{"compound": "bare monoclinic HfO2(-111)", "system": "reaction MgCp2 → Mg(C5H5)* + C5H5* (dissociative adsorption), 1.31 nm² cell", "method": "transition-state theory on rev-vdW-DF2//r²SCAN+rVV10", "remark": "r2SCAN+rVV10 missed its lab check on barriers; a lower path may exist", "lg(k/s⁻¹) for passage over the barrier from the adsorbed state at 100 °C": 8.5, "lg(k/s⁻¹) for passage over the barrier from the adsorbed state at 200 °C": 9.4, "lg(k/s⁻¹) for passage over the barrier from the adsorbed state at 300 °C": 9.9, "lg(k/s⁻¹) for passage over the barrier from the adsorbed state at 400 °C": 10.3}
{"compound": "clean rutile TiO2(110)", "system": "ordered monolayer of the carboxylic acid C13H10O2 (R-COOH → RCOO* + H*, R = biphenyl-4-yl, H* on a surface anion)", "method": "BEEF-vdW on rev-vdW-DF2 geometries", "remark": "not checked against measurements; sensitive to the slab's thickness; a small difference, which magnifies errors; at one density or more, not every molecule is bonded to the surface; at one density or more, protons moved, so the layer isn't quite the equation's product", "differential reaction energy per molecule from 3.49 to 5.23 molecules/nm² (negative = favorable) [eV]": -0.7}
{"compound": "α-quartz SiO2", "system": "complex formed by substitutional C on the O site and the K interstitial (C_{O}–K_{i}), charge +1, spin 1, about C1 symmetry", "method": "DD-PBE0 on HSE06 geometries", "net spin magnetization summed over all C sites [electrons]": 1.71, "net spin magnetization summed over all K sites [electrons]": 0.03, "net spin magnetization summed over all O sites [electrons]": 0.18, "net spin magnetization summed over all Si sites [electrons]": 0.07}
{"compound": "the reaction CH2C(CH2)NCCH2* → CH2CNCCH2* + CH2* on Co/Si-terminated CoSi2(110)", "method": "harmonic transition-state theory on rev-vdW-DF2", "remark": "this method missed its lab check on barriers", "log10 of the forward rate constant in s⁻¹ at 200 °C": -0.5, "log10 of the forward rate constant in s⁻¹ at 300 °C": 2.0, "log10 of the forward rate constant in s⁻¹ at 400 °C": 3.7, "log10 of the backward rate constant in site⁻¹ s⁻¹ at 300 °C and unit coverages": 0.4}
{"compound": "Sc-doped InAs (F-43m, 5.6×10²⁰ cm⁻³, 3.12% of In sites substituted)", "system": "periodic array of neutral dopants, at the undoped r2SCAN+rVV10 lattice, no spin-orbit coupling", "method": "HSE06 on r²SCAN geometries", "remark": "not checked against measurements", "ratio of doped to pristine conduction band velocity where E_F would lie with one electron per dopant, corrected for the array's zone folding": 0.91, "spectral weight of the unfolded conduction band at the hypothetical E_F for n = N_dopant [%]": 88, "fraction of conduction-band weight on scandium at the level one electron per dopant would fill to [%]": 3.3, "CB weight on replaced host atom (undoped, at E_F for n = N_dopant) [%]": 1.9}
{"compound": "3C-SiC", "space_group": "F-43m", "system": "C on Si's site next to C on Si's site, 3C polytype, charge +1, Cs symmetry", "method": "HSE06 at r²SCAN's lattice", "average distance of 3 C neighbors from the defect's C having the shorter nearest-neighbor C distance [Å]": 1.529, "C–C interatomic distance ranked 4th shortest at the defect [Å]": 1.570}
{"compound": "a-Al2O3 with F at an areal density of 7.2 × 10¹⁴ cm⁻²", "system": "etch step *AlF2 + *O + HF(g) + H2O(g) → *AlF2-F + *O-H + H2O(g), where F is shared with Al (HF splitting its H-F bond over AlF2 and O, with H2O as the proton's relay), at a site with one Al that starts bonded to F at 1.65, F at 1.72, O at 1.79 and O at 1.82 Å, 1.11 nm² cell", "method": "RPBE//r²SCAN+rVV10", "remark": "not checked against measurements; a higher saddle may lie on the way; one patch of a glass that a learned potential made; one site of one small amorphous model; other bonds change too; the barrier may be largely the molecule's release from another site; the molecule first splits at other atoms; the saddle covers only a later part of the step; the saddle covers only part of the step; the surface is metastable, as it has a lower form", "backward barrier from a reaction intermediate [eV]": 0.41}
{"compound": "wurtzite GaN", "space_group": "P63mc", "system": "Mg on Ga's site next to Sc on Ga's site, charge -1", "method": "r²SCAN", "remark": "such values missed their lab check", "initial-state N 1s BE shift vs. pristine bulk (one atom, 1.2 Å from defect center) [eV]": -1.48, "initial-state N 1s BE shift vs. pristine bulk (one atom, 2.2 Å from defect center) [eV]": -0.85, "initial-state E_B(defective) − E_B(pristine) for N 1s, averaged over 2 atoms 2.6 Å from the defect center [eV]": -1.12, "initial-state E_B(defective) − E_B(pristine) for N 1s, averaged over 2 atoms 3.2 Å from the defect center [eV]": -0.78, "initial-state N 1s BE shift vs. pristine bulk (one atom, 3.5 Å from defect center) [eV]": -1.12, "initial-state N 1s BE shift vs. pristine bulk (one atom, 4.6 Å from defect center) [eV]": -0.13}
{"compound": "In2O3 in the amorphous phase", "system": "In atom (bonded to 5 O; 3.14 Å from the defect) at interstitial H (charge -1; as a hydroxyl; nearest metals In at 2.5 Å, In at 2.6 Å, In at 2.8 Å, In at 2.8 Å and In at 3.0 Å)", "method": "HSE06 on r²SCAN geometries", "remark": "such values missed their lab check, which had only other elements; a learned potential made the glass; it may ionize in a larger cell; metals trap two of the electrons, and in HSE06 such forms are almost never as stable as charge +1; includes a lasting rearrangement of the glass", "¹¹⁵In quadrupole coupling C_Q (eQV_zz/h) [MHz]": -239}
{"compound": "a single Sb adatom on Mo(100)", "method": "r²SCAN+rVV10", "remark": "this method missed its lab check on barriers; probably depends on the cell's size; the slab's magnetism may be an artefact", "surface exchange barrier [eV]": 1.776}
{"compound": "reaction chd* → cyclo[CH2CHCHCHCHCH]* + H* on Rh(111) precovered with 7.9 CO per nm²", "system": "1.01 nm² cell, chd: 1,3-cyclohexadiene", "method": "harmonic transition-state theory on RPBE//rev-vdW-DF2", "log10 of the backward rate constant in site⁻¹ s⁻¹ at 300 °C and unit coverages": 8.4}
{"compound": "HBr adsorbate on Ge(111) with a complete Ge–H termination layer", "system": "coverage 0.80 per nm², intact", "method": "ωB97M-V//r²SCAN+rVV10", "remark": "not checked against measurements", "E_ads (negative for stable adsorption) [eV]": -0.13}